Computed values

[ωB97X-D3(BJ)] gaseous [ZnBr2]2, name: zinc dibromide dimer: partial charge per Zn atom (Hirshfeld) = 0.42 e, lowest Hirshfeld partial charge on any Br atom = -0.29 e, most positive stockholder (Hirshfeld) charge of any Br atom = -0.13 e